DFT results

When La3ZnCdSn2 intermetallic (Imm2, no. 44) is calculated with MACE-MPA-0 (machine-learned potential), the Θ_D (elastic) is 196.6 K.

When Ti3TaAl4 intermetallic (C2/m, no. 12) is calculated with PBEsol, the Θ_D (elastic) is 486.1 K.

We ran PBEsol on sodium lithium bismuth iodide (NaLi2BiI6) (R3, no. 146) and found that its Θ_D (elastic) is 127.6 K.

We ran PBEsol on Be2HgZnTe4 (P3m1) and found that its Θ_D (elastic) is 220.0 K.